Computed values

## palladium diffusion along the (10-12)[1-210] symmetric tilt grain boundary in hexagonal close-packed ruthenium
RPBE results
remark: the same calculation in r2SCAN missed its lab check
Pd_Ru–V_Ru pair migration barrier along [1-210]: 2.41 eV
Pd_Ru–V_Ru pair migration barrier along [10-1-1]: 2.78 eV